Computed values

HSE12 run on In₅PBi₄ [I4̄, tetragonal], at 3 GPa finished: computed band-gap energy = 0.00 eV
SevenNet-l3i5 (machine-learned potential) run on Y2FePt3Si4 [P-4m2] finished: compression modulus = 154 GPa